harmonic transition-state theory on rev-vdW-DF2 gives the reaction Al(C2H5)2(Cp)* → Al(C2H5)2* + (Cp)* on Al-terminated NiAl(100) (remark: this method missed its lab check on barriers; no saddle was found on the path) a 300 °C reverse rate constant per site at unit coverages, log10(k/s⁻¹) of 5.9 and a common logarithm of the reaction probability per molecule striking the surface from the gas at 300 °C of 0.0.